First-principles data

Task: estimate the LAK on r²SCAN geometries result for an O atom (neighbours Ga at 1.89 Å (which has 5 O), Ga at 1.98 Å (5 O), In at 2.16 Å (5 O); 2.41 Å from the defect) at interstitial H (charge 0; as H on metal; nearest metals Ga at 1.7 Å, Ga at 2.7 Å, In at 2.9 Å, Ga at 3.0 Å and Ga at 3.1 Å) in non-crystalline In–Ga–Zn oxide with [In]:[Ga]:[Zn] = 1:2:1 (remark: a learned potential made the glass; this form is never the stable one in HSE06).
Answer: net s spin on the atom (in its PAW sphere) 0.003 electrons and net p spin on the atom (in its PAW sphere) 0.072 electrons

Q: What does r²SCAN give for Mg-doped GaN (P63mc, 6.25% of Ga sites substituted, 2.7×10²¹ cm⁻³) (non-SOC calculation, ordered array of neutral impurities, host at its undoped r2SCAN lattice constants) (remark: the same calculation in HSE06 missed its lab check; the mass is rough, as the band is strongly mixed)?
A: The optical effective mass of the holes is 1.87 m_e and the unscreened plasma energy is 1.42 eV.

Q: What does RPBE-D3//r²SCAN+rVV10 give for Si2Cl6 adsorbed on fluorinated monoclinic HfO2(001) with 7.6 bridging F per nm² (non-dissociative adsorption, θ = 0.95 nm⁻²) (remark: not checked against measurements; partly dissociated, with a bond stretched by over 18%; one of several forms of this termination; the surface is metastable, as it has a lower form)?
A: The adsorption energy (negative if bound) is -1.31 eV.

Task: estimate the harmonic transition-state theory on rev-vdW-DF2 result for the reaction Ti(Cp)* → Ti(cyclo[CCHCHCHCH])* + H* on N/Ti-terminated TiN(100) (remark: this method missed its lab check on barriers).
Answer: log10 of the forward rate constant in s⁻¹ (200 °C) -1.5, log10 of the forward rate constant in s⁻¹ (300 °C) 0.9, log10 of the forward rate constant in s⁻¹ (400 °C) 2.6 and log10 of the backward rate constant in s⁻¹ (300 °C, per site at unit coverages) 8.4

Task: estimate the r²SCAN+rVV10 result for Y/F co-substituted tetragonal HfO2 of space group P42/nmc, with Y on 3.12% of cation sites and F on 1.56% of anion sites (zero external stress, random alloy modelled by one Hf31YO63F SQS).
Answer: volume per cation site 33.18 Å³

Q: What does detailed balance with unit sticking on r²SCAN+rVV10//rev-vdW-DF2 give for AlH2(N(CH3)2)/Al3Ta(110) (Al-terminated) (remark: the same calculation in rev-vdW-DF2 missed its lab check on binding energies)?
A: The log10 of the desorption rate constant in s⁻¹ (200 °C) is -10.2, the log10 of the desorption rate constant in s⁻¹ (300 °C) is -5.3 and the log10 of the desorption rate constant in s⁻¹ (400 °C) is -1.8.

Task: estimate the RPBE//rev-vdW-DF2 result for the reaction Ni(tmeda)Cl2* + Si(CH3)3* → Ni(tmeda)Cl* + SiCl(CH3)3* on Ni(111) (tmeda: tetramethylethylenediamine) (remark: this method puts whole depositions too far uphill).
Answer: reaction energy (each species adsorbed separately) -0.78 eV

Q: What does transition-state theory on optB88-vdW//r²SCAN+rVV10 give for the reaction O-H* + MoO2Cl2 → O-MoO2Cl* + HCl at a full inhibitor layer of ethanol (bound by EtOH + OH* → C2H5O* + H2O; 5.4 per nm²) on OH-terminated amorphous Al2O3 (7.2 OH nm⁻²) (cell footprint 1.11 nm², gas pressure set to 10 Pa) (remark: not checked against measurements; one patch of a glass that a learned potential made; the slab has a lower form; with estimated vibrations)?
A: The log10 of the rate constant of the reaction from the adsorbed state in s⁻¹ (400 °C) is 8.6.

Task: estimate the PBEsol + Landauer transport result for Co-doped Σ5 (210)[001] symmetric tilt grain boundary in fcc Rh (taking the place of rhodium atoms, 6.19 solute atoms per square nanometre) (remark: the same calculation in r2SCAN missed its lab check on pure metals' clean boundaries; what a magnetic solute adds depends strongly on the functional; may not be converged).
Answer: specific resistance of one spin channel alone (spin up) 0.963 fΩ m² and specific resistance of one spin channel alone (spin down) 0.980 fΩ m²

Task: estimate the ωB97M-V/SMD//B3LYP-D4 result for the wet-etch step in which H3PO4 in water breaks the Si-Ge bond of the SiGe cluster model Si(GeH3)(OH)2-GeH3 (microsolvated by 3 extra waters, 1 mol/L etchant, associative route) (remark: this method missed its lab check).
Answer: electronic energy of the reactant complex relative to the separated reactants -49.3 kJ/mol, electronic energy of the first transition state relative to the separated reactants (Si-O forms) -7.0 kJ/mol, electronic energy of the first intermediate relative to the separated reactants (adduct) -12.8 kJ/mol, electronic energy of the second transition state relative to the separated reactants (Si-Ge breaks) 9.1 kJ/mol, electronic energy of the second intermediate relative to the separated reactants (with the bond broken and a new group on the center) -2.4 kJ/mol and electronic energy of the third transition state relative to the separated reactants (H transfer) 0.5 kJ/mol

Task: estimate the transition-state theory on optB88-vdW//r²SCAN+rVV10 result for the reaction O-H* + MoO2Cl2 → O-MoO2Cl* + HCl at a full inhibitor layer of butanethiol (bound by BuSH + OH* → C4H9S* + H2O; 2.7 per nm²) on amorphous TiO2 with 4.1 OH per nm² (1.46 nm² cell, gas at 10 Pa) (remark: not checked against measurements; an unconfirmed saddle; one patch of a glass that a learned potential made; other bonds change too; the separated products may be too high; with estimated vibrations).
Answer: log10 of the net rate per site in s⁻¹, ignoring competing reactions (250 °C) 4.1, log10 of the net rate per site in s⁻¹, ignoring competing reactions (400 °C) 3.4 and log10 of the net rate per site in s⁻¹, ignoring competing reactions (550 °C) 2.7

Task: estimate the CCSD(T)//PBE0-D3(BJ) result for the gas-phase reaction CH2CHOH → CH2CO + H2 (remark: not checked against measurements).
Answer: reaction enthalpy at 298 K 76.9 kJ/mol

Q: What does RPBE//r²SCAN+rVV10 give for an inhibitor layer of (dimethylamino)dimethyl(3,3,3-trifluoropropyl)silane (bound by SiMe2(C2H4CF3)(NMe2) → SiC7H15NF3* + ½ H2) on bare Ru(0001) (1.57 nm² cell) (remark: r2SCAN+rVV10 missed its lab check on layers' densities and losses)?
A: The reaction energy per added molecule (from 0 to 0.6 per nm²) is 0.81 eV, the reaction energy per added molecule (from 0.6 to 1.3 per nm²) is 1.36 eV, the reaction energy per added molecule (from 1.3 to 1.9 per nm²) is 1.77 eV and the reaction energy per added molecule (from 1.9 to 2.5 per nm²) is 2.86 eV.

Task: estimate the r²SCAN+rVV10 result for the reaction Al(Me2amd)2* + F* → Al vacancy + AlF(Me2amd)2(g) (Me2amd = N,N'-dimethylacetamidinate) at a top Al atom (originally bonded to 5 F) on amorphous AlF3 (periodic surface cell, 1.39 nm² in area) (remark: not checked against measurements; one site of one small amorphous model).
Answer: desorption energy of the etch product 4.56 eV

Task: estimate the r²SCAN on r²SCAN+rVV10 geometries result for one H2O molecule in amorphous Si36O75H6 cell representing SiO2 with one OH per six silicon atoms (passing through a ring of 7 Si and 7 O at one periodic cell's bottleneck, centred 2.25 Å from the nearest atom of the undisturbed structure, closest contact 1.62 Å between H of the gas and O of the glass) (remark: not checked against measurements; the glass is a bond-switching model; a lower path may be missing).
Answer: barrier to permeation (highest point of the easiest path through the glass, relative to the free gas) 0.53 eV and barrier to diffusion (highest point of the easiest path through the glass, relative to the lowest site) 1.19 eV

Task: estimate the PBE0-D3(BJ)//ωB97X-D3(BJ) result for dissociative electron capture by gaseous IrO2F2 to give IrO2F⁻ and atomic fluorine (remark: not checked against measurements).
Answer: thermochemical threshold energy at 0 K -0.47 eV

Q: What does DD-PBE0 on HSE06 geometries give for a substitutional Mg impurity at the Hf site in HfZrO4 (Pc, #7) (polar orthorhombic phase, Hf and Zr in alternate (001) planes, charge -1, spin 1/2, about C1 symmetry, nucleus: Mg with 6 O at 2.10 to 2.21 Å, part of the defect, 2.11 Å from the atom with the most spin) (remark: the isotropic part lacks core polarization)?
A: The isotropic ²⁵Mg hyperfine coupling a is 2.63 MHz and the axial ²⁵Mg hyperfine coupling b (A∥ = a + 2b) is -0.25 MHz.

Q: What does LDA give for P21/c ZrO2 co-doped with 3.12% Y on the cation sublattice and 1.56% F on the anion sublattice (zero external stress, random alloy modelled by one Zr31YO63F SQS) (remark: not checked against measurements)?
A: The shortest edge of the pseudocubic cell is 5.098 Å, the middle edge of the pseudocubic cell is 5.185 Å and the longest edge of the pseudocubic cell is 5.251 Å.

Q: What does r²SCAN give for an O atom (bonded to 5 Zn; to 4 Zn without the defect; 2.85 Å from the defect) at interstitial H (charge -1; as a hydroxyl; nearest metals Zn at 2.4 Å, Zn at 2.4 Å, Zn at 2.6 Å, Zn at 2.8 Å and Zn at 2.9 Å) in In-Zn-O in the amorphous phase (In:Zn at. ratio 1:5) (remark: not checked against measurements; a learned potential made the glass; it may ionize in a larger cell; metals trap two of the electrons, and in HSE06 such forms are almost never as stable as charge +1; includes a lasting rearrangement of the glass; without the cell's charged background, about 0.2 eV higher per unit of positive charge; with the core hole its sign may differ)?
A: The initial-state O 1s binding-energy shift (relative to its element's mean in the defect-free film) is -0.24 eV and the initial-state O 1s binding-energy shift (relative to the same atom without the defect) is -0.44 eV.

Q: What does CCSD(T)//ωB97X-D3(BJ) give for gaseous CClI3 (name: chlorotriiodomethane) (remark: not checked against measurements)?
A: The adiabatic ionization energy (the cation is rearranged) is 9.09 eV, the vertical electron affinity is 1.29 eV, the adiabatic electron affinity is 1.91 eV and the anion vertical detachment energy is 2.55 eV.

Task: estimate the rev-vdW-DF2//r²SCAN+rVV10 result for the reaction HfCl4 → HfCl3* + Cl* at a full inhibitor layer of bis(dimethylamino)dimethylsilane (bound by SiMe2(NMe2)2 → SiC4H12N* + C2H6N*; 1.3 per nm²), less one molecule per cell, on bare C54-phase TiSi2(001) (1.57 nm² of surface per supercell) (remark: not checked against measurements; its electronic state is in doubt; the slab has a lower form).
Answer: reaction energy (from the separated reactants to the adsorbed products) -3.44 eV

Q: What does HSE06 on r²SCAN geometries give for an O atom (bonded to 1 In, 1 Ga and 1 Zn; 3.85 Å from the defect) at interstitial H (charge +1; as a hydroxyl; nearest metals Ga at 2.5 Å, Zn at 2.7 Å, In at 2.9 Å, Ga at 3.0 Å and In at 3.0 Å) in InGaZnO4 in a low-density amorphous state at 5.24 g/cm³ (remark: such values missed their lab check; a learned potential made the glass)?
A: The quadrupole coupling C_Q of ¹⁷O is 4.90 MHz.

Task: estimate the rev-vdW-DF2 result for an adlayer of Me-amd on Al-terminated RuAl(100) (1.07 nm² cell, Me-amd: N,N'-dimethylacetamidinate) (remark: a forced packing, past saturation).
Answer: work function (4.7 per nm²) 2.19 eV, mean Bader charge per adsorbate (4.7 per nm²) -0.97 e, work function (5.6 per nm²) 4.39 eV and mean Bader charge per adsorbate (5.6 per nm²) -0.85 e

Q: What does r²SCAN+rVV10 give for a C atom (in C2H6Si; bonded to 3 H and Si, and to W of the surface) of the adsorbed product of the step SiMe3* → SiMe2* + Me* (earlier: SiMe3(NMe2) dissociates at its bond to NMe2) on clean W(110) surface (adsorbate coverage of 0.88 per nm²) (remark: the product may have lower forms)?
A: The shortest bond length C-H is 1.09 Å, the longest bond length C-H is 1.11 Å, the bond length C-Si is 1.93 Å, the bond length C-W (to the surface) is 2.69 Å and the height above the adsorbate-free surface's top heavy atom is 2.7 Å.

Q: What does PBE0-D3(BJ)/SMD//B3LYP-D4 give for the aqueous cleavage of the Ga-Sb bond of Ga(OH)2(H2O)-SbH2 (a cluster model of GaSb) by HBr (3 further explicit waters, etchant at 1 mol/L, its parts already together, direct path with no adduct) (remark: this method missed its lab check; a lower path may exist; the metal has fewer neighbors than in many solids, so may react far more easily than its film; the metal may hold too few waters; ωB97M-V's barriers on metals are below measured ones)?
A: The Gibbs energy barrier at 25 °C (largest rise from the reactants or any minimum reached first) is 78.6 kJ/mol and the log10 of the Eyring rate per bond in s⁻¹ (25 °C, 1 mol/L of preassociated etchant) is -1.0.

Q: What does HSE06 on r²SCAN+rVV10 geometries give for planar-constrained hexagonal h-AlN with 8.33% of the cations replaced by Lu (pinned to the wurtzite polymorph's (0001) surface mesh, biaxial in-plane strain of +2%, cation disorder from a single Al44Lu4N48 SQS) (remark: this method missed its lab check)?
A: The computed band gap (counting any defect levels) is 4.12 eV.

Q: What does CCSD(T) with measured sublimation enthalpies and rev-vdW-DF2's formation energy of the solid give for the reaction 2 Ni(acac)2(g) + SiCl4(g) + 4 H2(g) → Ni2Si(s) + 4 CH3C(O)CHCCH2(g) + 4 HCl(g) + 4 H2O(g) (acac: acetylacetonate)?
A: The reaction enthalpy at 298 K is 7.69 eV.

Q: What does rev-vdW-DF2 on r²SCAN+rVV10 geometries give for one Br atom on substrate-free graphene with a hexagonal six-vacancy cluster and N_C substitutions at its 6 rim sites (at its landing spot on the sheet)?
A: The net spin moment is 1 μB.

Q: What does LDA on r²SCAN+rVV10 geometries give for an isolated slab with 8 metal-atom layers built from bulk ferroelectric Pca21 ZrO2 in the (010) orientation (polar c direction, relaxed lateral lattice parameters, as-cut area basis, both faces bare) (remark: not checked against measurements)?
A: The surface energy (mean of both faces) is 1.93 J/m2, the energy relative to the bulk monoclinic (P21/c) phase is 443.6 meV per cation, the energy of the crystal that it was cut from relative to the bulk monoclinic (P21/c) phase is 40.1 meV per cation and the magnitude of the difference between its faces' vacuum levels is 0.00 eV.

Q: What does scalar-relativistic LDA give for an isolated N⁰–Pt⁰ atom pair (lowest electronic state found, classical scattering, repulsive part of the potential, vs. center-of-mass energy) (remark: not checked against measurements)?
A: The momentum-transfer cross section (at 100 eV) is 2.66 Å², the momentum-transfer cross section (at 300 eV) is 1.69 Å², the momentum-transfer cross section (at 1000 eV) is 0.892 Å² and the momentum-transfer cross section (at 3000 eV) is 0.427 Å².

Task: estimate the r²SCAN result for an O atom (bonded to 1 In, 1 Ga and 1 Zn; 2.84 Å from the defect) at interstitial H (charge -1; as H on metal; nearest metals Ga at 1.6 Å, Zn at 2.0 Å, In at 2.7 Å, Zn at 3.0 Å and Zn at 3.3 Å) in non-crystalline In–Ga–Zn oxide with [In]:[Ga]:[Zn] = 4:2:3 (remark: such values missed their lab check; a learned potential made the glass; usually not the lowest form at this charge).
Answer: quadrupole coupling C_Q of ¹⁷O 6.49 MHz and field-gradient asymmetry η 0.30

Task: estimate the r²SCAN+rVV10 result for SrTiO3 (perovskite, 4 f.u.) with 1 Y-for-Ti and 1 Ta-for-Ti substitutions (space group P1, fully optimized lattice, most stable atomic arrangement found) (remark: not checked against measurements).
Answer: mean bond length of Ta 1.982 Å, shortest bond of Ta 1.952 Å, effective coordination number of Ta 5.9, largest displacement of Ta from its ideal site 0.07 Å and largest displacement of O from its ideal site 0.58 Å